## barium iridium carbide Ba$_{2}$IrC$_{2}$ (P$\bar{3}$m1)
DFT (PBE) results
net magnetic moment: 0.00 μB per atom

## Y3Cu2Si4 (P-62m)
DFT (r2SCAN) results
net magnetic moment: 0.00 μB per atom

## rubidium gold bromide Rb$_{4}$Au$_{3}$Br (Im$\bar{3}$m)
r²SCAN+rVV10 results
net magnetic moment: 0.00 μB per atom

## Mg3Pt2AuH3 (Pmmm)
DFT (r2SCAN) results
net magnetic moment: 0.00 μB per atom

## Pb(OH)Br (P6$_{3}$mc)
DFT (r2SCAN) results
net magnetic moment: 0.00 μB per atom

## ScMoGeH (I4/mmm)
DFT (PBEsol) results
net magnetic moment: 0.00 μB per atom

## Li$_{4}$(CN$_{2}$)F$_{2}$ (R$\bar{3}$m)
hybrid DFT (HSE06) results
net magnetic moment: 0.00 μB per atom

## scandium palladium germanide ScPd$_{2}$Ge$_{2}$ (I4/mmm)
DFT (r2SCAN) results
net magnetic moment: 0.00 μB per atom

## TaMo$_{2}$ intermetallic (I4/mmm)
DFT (r2SCAN) results
net magnetic moment: 0.00 μB per atom

## technetium zinc gallium silicide Tc$_{5}$ZnGa$_{3}$Si$_{6}$ (Cc)
DFT (r2SCAN) results
net magnetic moment: 0.00 μB per atom

## Li$_{3}$SbO$_{4}$ (C2/m)
DFT (r2SCAN) results
net magnetic moment: 0.00 μB per atom

## KLiHfTe3 (Pnma)
DFT (r2SCAN) results
net magnetic moment: 0.00 μB per atom